DFT results

According to r2SCAN meta-GGA, B2AsP (#33) has a lattice thermal conductivity along the a axis at 300 K from the Boltzmann transport equation with r2SCAN of 215.26 W m⁻¹ K⁻¹, a lattice contribution to the thermal conductivity along b at 300 K (Boltzmann transport, r2SCAN meta-GGA) of 223.84 W m⁻¹ K⁻¹, a lattice thermal conductivity along [001] at 300 K obtained by solving the BTE with r2SCAN force constants of 202.94 W m⁻¹ K⁻¹, a phonon MFP at 50% of cumulative κL at 300 K from the Boltzmann transport equation with r2SCAN of 694.8 nm, a direction-averaged phonon thermal conductivity of the isotopically pure crystal at 300 K from the Boltzmann transport equation with r2SCAN of 222.36 W m⁻¹ K⁻¹ and a 4-phonon to total scattering rate ratio for heat-carrying modes (phonon BTE, r2SCAN, 300 K) of 3.0 %.

At the r2SCAN+U level, the (11-20) surface plane of nickel manganese chromium oxide (NiMnCr2O6) (#146) shows a γ_surf of 1.64 J/m².

According to r2SCAN meta-GGA, the (011) surface plane of Nb-Ni-Ir compound NbNiIr (#62) (without spin polarization) has a γ_surf of 2.50 J/m².

According to r2SCAN meta-GGA, ScI3 (scandium iodide) (#167) has an average volume per atom of 37.5 A^3/atom.

According to DFT (PBEsol), Ni2GeSb (P-6m2) has a modulus of rigidity of 54 GPa and a modulus of elasticity of 145 GPa.

According to DFT (PBEsol), the (100) surface of Cs2Bi2V2WO12 (C2/c) has a γ_surf of 0.27 J/m².

At the r2SCAN+rVV10 level, the (001) surface plane of Te3SeO8 (#2) shows a γ_surf of 0.22 J/m².

According to r2SCAN meta-GGA, strontium magnesium phosphide (SrMg2P2) (#164) has an ε_elec from r2SCAN of 6.81.